Simulation summary

PBEsol gives zinc-blende GaSb (F-43m) a mean atomic volume of 28.6 Å3/atom.
PET-OMat-S (machine-learned potential) gives BaPbWO6 (P312) a mean atomic volume of 17.3 Å3/atom.
PET-OMAD-S (machine-learned potential) predicts that HfPtGa (P-6m2) has a mean atomic volume of 16.5 Å3/atom.
r2SCAN gives AlBAs2 (R3m) (at 15 GPa) a mean atomic volume of 16.1 Å3/atom.